First-principles data

r²SCAN+SOC gives NiAu (Pm-3m) a theoretical energy gap of 0.00 eV.